- HfZrO4 in Pc, Co on Hf's site, polar orthorhombic phase, Hf and Zr in alternate (001) planes, charge -3, spin 1, about C1 symmetry, nucleus: O with 1 Hf at 2.08 Å, 2 Zr at 2.11 to 2.17 Å and 1 Co at 2.35 Å, 2.35 Å from the atom with the most spin: HSE06 net p spin on the atom (in its PAW sphere) 0.013 electrons
- A-type La2O3, Ge replacing La adjacent to Si replacing La (Ge_La–Si_La), charge -1, spin 1/2, about C1 symmetry, nucleus: O with 3 La at 2.24 to 2.32 Å, 3.15 Å from the atom with the most spin: HSE06 (remark: this charge is never the stable one) net p spin on the atom (in its PAW sphere) 0.011 electrons
- theta-Al2O3, Ga replacing Al adjacent to the O vacancy (Ga_Al–V_O), charge +1, spin 1/2, on the Al site with 4 O at a mean 1.77 Å and the O site with 3 Al at a mean 1.83 Å, about Cs symmetry, nucleus: O with 3 Al at 1.75 to 1.89 Å, 3.12 Å from the atom with the most spin, mean of 2 alike: HSE06 (remark: this charge is never the stable one) net p spin on the atom (in its PAW sphere) 0.012 electrons
- 2H-AlN, B replacing Al adjacent to Y replacing Al (B_Al–Y_Al), charge +1, spin 1/2, about Cs symmetry, nucleus: N with 3 Al at 1.91 to 1.94 Å and 1 Y at 2.96 Å, with the most spin: HSE06 net p spin on the atom (in its PAW sphere) 0.511 electrons
- monoclinic ZrO2, N replacing O adjacent to interstitial F (N_O–F_i), charge -1, spin 1/2, on the O site with 3 Zr at a mean 2.09 Å, about C1 symmetry, nucleus: O with 4 Zr at 2.13 to 2.33 Å, 2.67 Å from the atom with the most spin: HSE06 (remark: this charge is never the stable one) net p spin on the atom (in its PAW sphere) 0.018 electrons
- m-HfO2, S replacing O adjacent to Sn replacing Hf (S_O–Sn_Hf), charge +1, spin 1/2, on the O site with 3 Hf at a mean 2.08 Å, about C1 symmetry, nucleus: O with 3 Hf at 2.08 to 2.14 Å, 2.97 Å from the atom with the most spin: HSE06 (remark: this charge is never the stable one) net p spin on the atom (in its PAW sphere) 0.023 electrons
- alpha-quartz SiO2 in P3221, no. 154, As replacing Si adjacent to Sn replacing Si (As_Si–Sn_Si), charge 0, spin 1/2, about C1 symmetry, nucleus: O with 1 As at 1.74 Å and 1 Sn at 1.93 Å, 1.74 Å from the atom with the most spin: HSE06 (remark: this charge is never the stable one) net p spin on the atom (in its PAW sphere) 0.022 electrons
- alpha-quartz GeO2 in P3121, no. 152, F replacing O adjacent to Y replacing Ge (F_O–Y_Ge), charge -1, spin 1/2, about C1 symmetry, nucleus: O with 1 Ge at 1.69 Å and 1 Y at 2.09 Å, 3.38 Å from the atom with the most spin: HSE06 (remark: this charge is never the stable one) net p spin on the atom (in its PAW sphere) 0.006 electrons
- cubic Y2O3 in Ia-3, Ca on Y's site next to Hf on Y's site, charge +1, spin 1/2, on the Y site with 6 O at a mean 2.28 Å and the Y site with 6 O at a mean 2.28 Å, about C1 symmetry, nucleus: O with 3 Y at 2.30 to 2.53 Å and 1 Ca at 2.51 Å, with the most spin: HSE06 net p spin on the atom (in its PAW sphere) 0.632 electrons
- MgO in Fm-3m, no. 225, Cd replacing Mg (Cd_Mg), charge +1, spin 1/2, about D2h symmetry, nucleus: O with 5 Mg at 2.09 to 2.15 Å and 1 Cd at 2.17 Å, 3.04 Å from the atom with the most spin, mean of 2 alike: HSE06 net p spin on the atom (in its PAW sphere) 0.140 electrons
- wurtzite GaN in P63mc, no. 186, F replacing N adjacent to Li replacing Ga (F_N–Li_Ga), charge +1, spin 1/2, about Cs symmetry, nucleus: N with 3 Ga at 1.94 to 1.95 Å and 1 Li at 2.37 Å, with the most spin: HSE06 net p spin on the atom (in its PAW sphere) 0.508 electrons